Simulation summary

| compound | system | theory | remark | lattice thermal conductivity at 300 K (1e17 defects/cm³) [W/(m K)] | lattice thermal conductivity at 300 K (1e18 defects/cm³) [W/(m K)] | lattice thermal conductivity at 300 K (1e19 defects/cm³) [W/(m K)] | lattice thermal conductivity at 300 K (1e20 defects/cm³) [W/(m K)] |
|---|---|---|---|---|---|---|---|
| 3C-carborundum | Gd_C, Gd relaxes away from the ideal site, net defect charge +3, phonon scattering by carriers not included | PBEsol (partly with r2SCAN force constants) + T-matrix and Boltzmann transport | the same calculation in r2SCAN missed its lab check on dopants that give free carriers; the defect's scattering is probably a little low; may not be converged in the phonon mesh; from a small supercell, whose images affect the defect strongly | 478 | 445 | 305 | 112 |